First-principles data

CaAg2Ga (R-3m), (10-10) surface, 7.8 Å film by HISS => work function 3.59 eV
Zr3TiRh4 (P4/mmm), (110) surface, 8.8 Å film by r2SCAN => work function 3.89 eV
(100)-oriented Co7Cu surface (Imm2), 4.9 Å film by LDA => work function 4.31 eV
(100)-oriented AgBiSTe surface (P4/nmm), 7.0 Å film by PBEsol => work function 4.85 eV
(110)-oriented orthorhombic platinum silicide surface (Pnma), 4.5 Å film by PBEsol => work function 5.08 eV [experimental value: PtSi (Pnma): work function = 5.4 eV (300 K)]
(10-10)-oriented Y3Bi2S surface (P-3m1), 14.6 Å film by vdW-DF2 => work function 3.23 eV
Bi2Sb2Se3Te3, neutral antisite Bi on the Te sublattice (BiTe) (3-fold site) in a sheet, 20-atom cell by PBEsol (remark: doubtful) => work function 4.94 eV
Mn2Ga5 (P4/mbm), (100) surface, 13.0 Å film by HSE06 => work function 4.03 eV